According to DFT (PBE), a (110)-oriented Pt3NiS4 surface in No. 47 (14.9 Å thin film) has an E_surf of 0.6 J/m2.

According to DFT (PBE), a (100)-oriented TaWO4 surface in No. 65 (14.0 Å thin film) (remark: doubtful: it includes the strain energy of another functional's geometry) has an E_surf of 1.3 J/m2.

At the DFT (PBEsol) level, the (100) surface of Au2SnTe3 in Imm2 (6.8 Å film) shows an E_surf of 0.3 J/m2.

At the DFT (PBE) level, the (11-20) surface of Cs2O in R-3m (10.7 Å film) shows an E_surf of 0.2 J/m2.

According to PET-OMAD-S (machine-learned potential), a (10-11)-oriented Ir4Cd surface in No. 166 (7.1 Å thin film) has an E_surf of 2.3 J/m2.

At the SevenNet-0 (machine-learned potential) level, a (101)-oriented CsMn2P2 surface in No. 139 (7.4 Å thin film) shows an E_surf of 0.8 J/m2.

At the DFT (PBEsol) level, the (0001) surface of α-Ga2O3 in R-3c (6.7 Å film) shows an E_surf of 1.0 J/m2.

At the optB88-vdW level, the (010) surface of Y2ScInN4 in Cm (8.4 Å film) (remark: doubtful: it includes the strain energy of another functional's geometry) shows an E_surf of 2.4 J/m2.

According to DFT (PBE), the (10-10) surface of Zn2SSe in P63mc (6.8 Å film) has an E_surf of 0.4 J/m2.

According to PET-OMat-S (machine-learned potential), a (110)-oriented Pb2MgSeTe2 surface in No. 107 (9.4 Å thin film) has an E_surf of 0.2 J/m2.

At the DFT (PBE) level, a (0001)-oriented surface of yttrium oxide (Y2O3) in No. 167 (10.1 Å thin film) shows an E_surf of 1.4 J/m2. Measurements on Y2O3 (cubic, Ia-3) find a mean surface energy of 1.66 J/m² (surface enthalpy).

According to DFT (r2SCAN), a (110)-oriented Pb2SSe surface in No. 123 (6.0 Å thin film) (remark: doubtful: it includes the strain energy of another functional's geometry) has an E_surf of 0.2 J/m2.

At the PET-OMAD-S+D3(BJ) (machine-learned potential) level, a (10-10)-oriented alpha-sodium disulfide surface (4.4 Å thin film) shows an E_surf of 0.7 J/m2.

At the PET-OMAD-S (machine-learned potential) level, the (100) surface of NbCrN in P4/nmm (6.0 Å film) shows an E_surf of 3.0 J/m2.

At the DFT (r2SCAN) level, a (100)-oriented CoNi2Si6 surface in No. 71 (7.6 Å thin film) (remark: doubtful: it includes the strain energy of another functional's geometry) shows an E_surf of 1.6 J/m2.

At the PET-OMat-S (machine-learned potential) level, a (001)-oriented pyrite-type nickel disulfide surface (8.3 Å thin film) shows an E_surf of 0.2 J/m2.

According to MACE-MPA-0 (machine-learned potential), a (100)-oriented Tl2CdGeTe4 surface in No. 121 (4.2 Å thin film) has an E_surf of 0.1 J/m2.

According to r2SCAN+D3(BJ), the (10-10) surface of Mg2SnS3 in P-3m1 (13.1 Å film) has an E_surf of 0.9 J/m2.

At the DFT (PBEsol) level, a (10-10)-oriented TiMoN2 surface in No. 164 (4.9 Å thin film) shows an E_surf of 2.1 J/m2.

According to DFT (PBE), a (11-20)-oriented WC-type tantalum nitride surface (4.4 Å thin film) has an E_surf of 3.1 J/m2.

At the r2SCAN+rVV10 level, a (110)-oriented surface of barium disilicide (BaSi2) in No. 141 (5.0 Å thin film) (remark: doubtful: it includes the strain energy of another functional's geometry) shows an E_surf of 0.7 J/m2.

According to SevenNet-l3i5 (machine-learned potential), a (11-20)-oriented Sn2SeTe surface in No. 166 (10.8 Å thin film) has an E_surf of 0.3 J/m2.

At the DFT (PBE) level, a (001)-oriented surface of molybdenum tetraphosphide (MoP4) in No. 15 (8.1 Å thin film) (remark: doubtful: it includes the strain energy of another functional's geometry) shows an E_surf of 1.0 J/m2.

According to DFT (PBEsol), a (110)-oriented CoCuAl surface in No. 216 (9.7 Å thin film) has an E_surf of 1.4 J/m2.

At the PBEsol+D3(BJ) level, the (11-20) surface of MgZn3S2Se2 in P3m1 (8.0 Å film) (remark: doubtful: it includes the strain energy of another functional's geometry) shows an E_surf of 0.7 J/m2.

At the DFT (PBEsol) level, a (100)-oriented Hf4TiC5 surface in No. 12 (13.9 Å thin film) shows an E_surf of 4.3 J/m2.

At the DFT (r2SCAN) level, the (10-10) surface of α-AgGaO2 in R-3m (3.5 Å film) (remark: doubtful: it includes the strain energy of another functional's geometry) shows an E_surf of 1.9 J/m2.

At the DFT (PBE) level, a (001)-oriented Ti2NbN3 surface in No. 139 (6.4 Å thin film) (remark: doubtful: it includes the strain energy of another functional's geometry) shows an E_surf of 1.3 J/m2.

According to DFT (PBEsol), a (010)-oriented WMo3 surface in No. 71 (6.7 Å thin film) has an E_surf of 3.3 J/m2.

According to DFT (PBEsol), a (110)-oriented bct tin surface in No. 139 (10.0 Å thin film) (remark: doubtful: it includes the strain energy of another functional's geometry) has an E_surf of 0.5 J/m2. When Sn (I41/amd) is measured, the mean surface energy is 0.685 J/m² (solid-vapour, at the melting point).

At the DFT (PBEsol) level, the (111) surface of fluorite-type CoSi2 in Fm-3m (15.3 Å film) shows an E_surf of 1.7 J/m2.

At the DFT (PBEsol) level, a (11-20)-oriented surface of aluminum monoxycarbide (Al2CO) in No. 187 (8.6 Å thin film) shows an E_surf of 1.4 J/m2.